DFT results

## magnesium-doped GaN with a dopant concentration of 10^15.3 cm⁻³, annealed at 950 °C after growth at 1090 °C, an anion share of 1 and a hydrogen partial pressure of 10^0 bar
r2SCAN results
remark: hydrogen from H2 or its compound with the anion, whichever gives it the lower chemical potential
Fermi energy at 300 K: 0.282 eV
acceptor ionization energy E<sub>A</sub>: 0.218 eV

## lithium-doped ZnO with a dopant concentration of 10^15 cm⁻³, annealed at 850 °C after growth at 850 °C, an anion share of 0.9 and a hydrogen partial pressure of 10^0 bar
r2SCAN results
remark: hydrogen from H2 or its compound with the anion, whichever gives it the lower chemical potential
Fermi energy at 300 K: 0.294 eV
acceptor ionization energy E<sub>A</sub>: 0.234 eV